First-principles data

According to PBEsol ΔSCF on r²SCAN+rVV10 geometries, a C atom (in a molecule with no bond to the surface; bonded to 2 H, O and C) of intact adsorbed EtOH on α-cristobalite SiO2 (101) with a trimethylsiloxy grafting density of 2.4 nm⁻² and a surface OH density of 2.4 nm⁻² (surface coverage 0.61 nm⁻²) (remark: its lab check passed, but had no case like this; one of several forms of this termination) has a C 1s BE (vs. E_vac of the adsorbate-free surface, one-point calibration to experiment) of 291.19 eV.
According to RPBE ΔSCF on r²SCAN+rVV10 geometries, a C atom (in C4O4W; bonded to O and W; one of 3 alike) of reacted W(CO)6 (split into C4O4W (on Rh) and 2 × CO (on Rh)) on uncovered (111) face of rhodium (surface coverage 1.01 nm⁻²) (remark: its lab check passed, but had no case like this; other products may be lower) has a C 1s binding energy (referenced to the Fermi level, calibrated to one measured line) of 285.22 eV.
According to PBEsol ΔSCF on r²SCAN+rVV10 geometries, a C atom (bonded to 2 O and C) of intact adsorbed acetic acid on bare NiAl(110) (coverage 1.08 per nm²) (remark: its lab check passed, but had no case like this; at best metastable, as a reacted form is lower) has a C 1s binding energy (referenced to the Fermi level, calibrated to one measured line) of 287.75 eV.
According to r²SCAN ΔSCF on r²SCAN+rVV10 geometries, a C atom (bonded to 3 H and Al) of gaseous methylaluminium (AlMe) (isolated molecule) (remark: its lab check passed, but lacked some of these elements) has a C 1s CEBE (vs. vacuum, calibrated to one measured line) of 289.38 eV, a C 1s chemical shift referenced to the carbon atom bonded to 4 H in the free CH4 molecule of -1.46 eV, an initial-state part of BE(C 1s) − BE(1s of C bonded to 4 H in CH4 gas) of -0.49 eV and a C 1s BE shift due to final-state effects, referenced to C with 4 bonded H neighbors in CH4 vapor of -0.97 eV.
At the RPBE ΔSCF on r²SCAN+rVV10 geometries level, a C atom (bonded to 2 H, O and C) of gaseous 1-methoxy-2-methyl-2-propanol (Hmmp) (free molecule) shows a C 1s CEBE (vs. vacuum, calibrated to one measured line) of 291.82 eV and a C 1s chemical shift referenced to the carbon atom bonded to 4 H in the free CH4 molecule of 0.97 eV.
At the r²SCAN ΔSCF on r²SCAN+rVV10 geometries level, a C atom (bonded to N and 2 C; C-N 1.36 Å, C-C 1.40 to 1.41 Å) of intact adsorbed benzotriazole on hydroxylated monoclinic HfO2 (-111) facet with 2.3 terminal OH and 2.3 μ-OH groups per nm² (surface coverage 0.76 nm⁻²) (remark: its lab check passed, but had no case like this) shows a C 1s BE (vs. E_vac of the adsorbate-free surface, one-point calibration to experiment) of 290.96 eV.
At the PBEsol ΔSCF on r²SCAN+rVV10 geometries level, a C atom (in C6H15O3Si; bonded to 2 H, O and C; one of 3 alike) of the adsorbed product of the step O-H* + Si(OEt)4 → O-Si(OEt)3* + EtOH on α-Al2O3 (0001) (hydroxylated, bridging OH: 15.3 nm⁻²) (surface coverage 0.73 nm⁻²) (remark: its lab check passed, but had no case like this; the product may have lower forms) shows a C 1s BE (vs. E_vac of the adsorbate-free surface, one-point calibration to experiment) of 291.27 eV.
At the r²SCAN ΔSCF on r²SCAN+rVV10 geometries level, a C atom (bonded to H and 2 C; one of 4 alike) of intact adsorbed InCp on a-InGaZnO4 with OH coverage of 6.9 nm⁻² (surface coverage 0.86 nm⁻²) (remark: its lab check passed, but had no case like this; one small patch, and a learned potential made the glass; the surface is metastable, as it has a lower form; partly dissociated, with a bond stretched by over 18%) shows a C 1s BE (vs. E_vac of the adsorbate-free surface, one-point calibration to experiment) of 288.53 eV.
At the PBEsol ΔSCF on r²SCAN+rVV10 geometries level, a C atom (bonded to 3 H and Si; one of 2 alike) of intact adsorbed SiMe2(NMe2)2 on Ir(111), with a quarter layer of O in fcc hollows (2×2) (coverage 0.98 per nm²) (remark: its lab check passed, but had no case like this) shows a C 1s binding energy (referenced to the Fermi level, calibrated to one measured line) of 284.24 eV.
According to RPBE ΔSCF on r²SCAN+rVV10 geometries, a C atom (bonded to 3 H and C) of intact adsorbed BuSH on bare Mo(110) (coverage 0.89 per nm²) (remark: its lab check passed, but had no case like this; at best metastable, as a reacted form is lower; the hole is probably overscreened in this small cell) has a C 1s binding energy (referenced to the Fermi level, calibrated to one measured line) of 285.08 eV.
At the r²SCAN ΔSCF on r²SCAN+rVV10 geometries level, a C atom (in CH3O2; bonded to 2 H and 2 O) of reacted HCOOH (turned into CH3O2 (with H from the slab, on Si)) on Si(100)-(2×1) with two H atoms per dimer, one at each end (surface coverage 0.85 nm⁻²) (remark: other products may be lower) shows a C 1s BE (vs. E_vac of the adsorbate-free surface, one-point calibration to experiment) of 292.60 eV.
At the r²SCAN ΔSCF on r²SCAN+rVV10 geometries level, a C atom (bonded to O and Ru; one of 2 alike) of intact adsorbed tricarbonyl(1,3-cyclohexadiene)ruthenium on bare TiN(100) (coverage 0.86 per nm²) (remark: its lab check passed, but had no case like this) shows a C 1s binding energy (referenced to the Fermi level, calibrated to one measured line) of 286.30 eV.
At the PBEsol ΔSCF on r²SCAN+rVV10 geometries level, a C atom (bonded to 3 H and N; one of 3 alike) of intact adsorbed AlH3(NMe3) on bare NiSi(010), in the setting Pnma, whose b is the shortest axis (coverage 0.89 per nm²) (remark: its lab check passed, but had no case like this; the thin slab distorts; the surface is metastable, as it has a lower form; at best metastable, as a reacted form is lower; the hole is probably overscreened in this small cell) shows a C 1s binding energy (referenced to the Fermi level, calibrated to one measured line) of 287.39 eV.
According to PBEsol ΔSCF on r²SCAN+rVV10 geometries, a C atom (bonded to 2 O and C) of intact adsorbed tBuCOOH on uncovered (0001) face of ruthenium (surface coverage 0.99 nm⁻²) (remark: its lab check passed, but had no case like this) has a C 1s binding energy (referenced to the Fermi level, calibrated to one measured line) of 287.29 eV.
At the HSE06 ΔSCF on r²SCAN+rVV10 geometries level, a C atom (in C6H5S; bonded to 2 C and S) of reacted PhSH (split into C6H5S (on Zr) and H (on O)) on hydroxyl-covered monoclinic ZrO2(-111) with a bridging OH density of 4.5 × 10¹⁴ cm⁻² (surface coverage 0.75 nm⁻²) (remark: its lab check passed, but had no case like this; other products may be lower) shows a C 1s BE (vs. E_vac of the adsorbate-free surface, one-point calibration to experiment) of 289.58 eV.
At the PBEsol ΔSCF on r²SCAN+rVV10 geometries level, a C atom (bonded to H, 2 C and Mg; one of 4 alike) of intact adsorbed MgCp2 on bare RuAl(110) (coverage 1.00 per nm²) (remark: its lab check passed, but had no case like this; partly dissociated, with a bond stretched by over 18%; at best metastable, as a reacted form is lower) shows a C 1s binding energy (referenced to the Fermi level, calibrated to one measured line) of 284.16 eV.
At the HSE06 ΔSCF on r²SCAN+rVV10 geometries level, a C atom (in C3H9Si; bonded to 3 H and Si; one of 3 alike) of the adsorbed product of the step N-H* + SiMe3(NMe2) → N-SiMe3* + HNMe2 on β-Si3N4 (10-10) facet functionalized with NH2 at 4.5/nm² and NH at 4.5/nm² (surface coverage 0.76 nm⁻²) (remark: its lab check passed, but had no case like this; the product may have lower forms) shows a C 1s BE (vs. E_vac of the adsorbate-free surface, one-point calibration to experiment) of 288.66 eV.
At the RPBE ΔSCF on r²SCAN+rVV10 geometries level, a C atom (bonded to 3 H and N; one of 6 alike) of gaseous tris(dimethylamino)phosphine (P(NMe2)3) (free molecule) shows a C 1s CEBE (vs. vacuum, calibrated to one measured line) of 290.92 eV and a C 1s chemical shift referenced to the carbon atom bonded to 4 H in the free CH4 molecule of 0.08 eV.
At the HSE06 ΔSCF on r²SCAN+rVV10 geometries level, a surface C atom (bonded to H and 3 C; level with the surface's top heavy atom; one of 16 alike) of diamond(100)-(2×1), with one H on each dimer atom shows a C 1s CEBE (vs. vacuum, calibrated to one measured line) of 288.47 eV and a C 1s BE shift from the substrate signal of 0.14 eV.
According to RPBE ΔSCF on r²SCAN+rVV10 geometries, a C atom (bonded to O and 2 C; C-O 1.31 Å, C-C 1.38 to 1.49 Å) of gaseous acetylacetone (enol) (Hacac) (free molecule) has a C 1s CEBE (vs. vacuum, calibrated to one measured line) of 292.64 eV and a C 1s chemical shift referenced to the carbon atom bonded to 4 H in the free CH4 molecule of 1.80 eV.
At the PBEsol ΔSCF on r²SCAN+rVV10 geometries level, a C atom (bonded to H, C and N; 4.3 Å above the adsorbate-free surface's top heavy atom) of intact adsorbed imidazole on uncovered (111) face of copper (surface coverage 1.14 nm⁻²) (remark: its lab check passed, but had no case like this; the hole is probably overscreened in this small cell; a charge-transfer final state, so the main line may lie higher) shows a C 1s binding energy (referenced to the Fermi level, calibrated to one measured line) of 286.23 eV.
At the PBEsol ΔSCF on r²SCAN+rVV10 geometries level, a C atom (bonded to H, 2 C and Hf; C-C 1.42 Å, C-Hf 2.50 Å; one of 4 alike) of gaseous methoxo(methyl)bis(methylcyclopentadienyl)hafnium (Hf(MeCp)2Me(OMe)) (free molecule) (remark: its lab check passed, but lacked some of these elements) shows a C 1s CEBE (vs. vacuum, calibrated to one measured line) of 289.86 eV and a C 1s chemical shift referenced to the carbon atom bonded to 4 H in the free CH4 molecule of -0.98 eV.
At the r²SCAN ΔSCF on r²SCAN+rVV10 geometries level, a C atom (bonded to 3 H and C) of intact adsorbed EtOH on uncovered (110) face of tungsten (surface coverage 0.88 nm⁻²) (remark: its lab check passed, but had no case like this) shows a C 1s binding energy (referenced to the Fermi level, calibrated to one measured line) of 285.24 eV.
At the PBEsol ΔSCF on r²SCAN+rVV10 geometries level, a C atom (bonded to H and 2 C, and to Al of the surface) of intact adsorbed MgCp2 on bare AlN(10-10) (coverage 1.08 per nm²) (remark: its lab check passed, but had no case like this; partly dissociated, with a bond stretched by over 18%) shows a C 1s BE (vs. E_vac of the adsorbate-free surface, one-point calibration to experiment) of 289.72 eV.